DFT results

We ran r²SCAN on a neutral Ir vacancy in LiPr2Ir2 in Immm (Ir-rich) and found that its defect formation energy is 1.70 eV.
We ran r2SCAN+rVV10 on a neutral vacant Ag site in SnZnCuAgTe4 in I-4, tetragonal (Ag-rich) and found that its defect formation energy is 0.35 eV.
When a neutral Se vacancy in AgCd2InSe4 in I-42m (Se-rich) is calculated with r2SCAN+rVV10, the defect formation energy is 2.50 eV.
We ran r²SCAN on a neutral vacant Ca site in Rh2CaB2 in Fddd, orthorhombic (Ca-rich) and found that its defect formation energy is 3.45 eV.
We ran r²SCAN on a neutral vacant N site in AgSc3N in Pm-3m, cubic (N-rich) and found that its defect formation energy is 4.75 eV.
We ran r2SCAN+rVV10 on a neutral vacant Te site in Sb3Te in Cmcm, orthorhombic (Te-rich) and found that its defect formation energy is 0.90 eV.
We ran r²SCAN on a neutral vacant Ba site in Sn2Ag2Ba in I4/mmm, tetragonal (Ba-rich) and found that its defect formation energy is 3.96 eV.
When a neutral O vacancy in CrTaO4 in I41md (O-rich) is calculated with r²SCAN, the defect formation energy is 5.69 eV.